First-principles data

Al₃CuGa₄La₂ (C222, No. 21), Si_Ga (site 2 of 3), 1 in 12 / DFT-r2SCAN / DOS near EF (about ±0.4 eV): 0.291 states/eV per atom
niobium diselenide (P6₃/mmc, No. 194), S_Se (site 2 of 2), 1 in 32 / MS0 (remark: doubtful: it includes the strain energy of another functional's geometry) / energy of substitution: -0.52 eV